Simulation summary

* monoclinic C6 Mn2 N6 Pt3 (space group No. 12): DFT (r2SCAN) largest atomic moment 4.06 μB, magnetisation 0.00 T, size of the spin polarisation at Fermi level 0.0 %, lead of parallel spins over the best other order -60 meV per magnetic atom
* tetragonal As1 N1 Ni1 Th1 (space group No. 129): DFT (r2SCAN) density 9.16 g/cm³, energy above competing phases -120 meV/atom, cohesive energy 5.86 eV/atom, states at Fermi level 0.38 per eV per atom
* Rh6BeAs4 (space group P-6m2): DFT (r2SCAN) calculated band gap 0.00 eV
* monoclinic Cu1 Li1 O2 (space group No. 12): DFT (PBEsol) calculated band gap 0.33 eV
* Pa2Mo2O11 (space group Cmm2): DFT (r2SCAN) density 4.71 g/cm³, cohesive energy 6.54 eV/atom
* orthorhombic Cr4 O9 Sr5 (space group No. 71): DFT (r2SCAN) magnetisation 0.00 T, lead of parallel spins over the best other order -312 meV per magnetic atom
* trigonal Be2 F5 Na1 (space group No. 150): r2SCAN+rVV10 formation energy -3.36 eV/atom
* tetragonal Cl2 F4 Pb1 Rb2 (space group No. 139): DFT (r2SCAN) bulk modulus 16 GPa
* tetragonal Ge1 Hg1 Rb2 Te4 (space group No. 121): r2SCAN+rVV10 formation energy -0.64 eV/atom
* orthorhombic Cs1 I4 Tl1 (space group No. 63): DFT (PBE) density 3.87 g/cm³, energy above competing phases 53 meV/atom, cohesive energy 2.07 eV/atom
* Ca2Cd3Pb (space group P63/mmc): DFT (PBE) density 6.30 g/cm³, energy above competing phases 42 meV/atom, cohesive energy 1.83 eV/atom, states at Fermi level 0.45 per eV per atom
* U5BN4 (space group I4/m): DFT (r2SCAN) density 13.59 g/cm³, energy above competing phases 155 meV/atom, cohesive energy 6.41 eV/atom, states at Fermi level 0.79 per eV per atom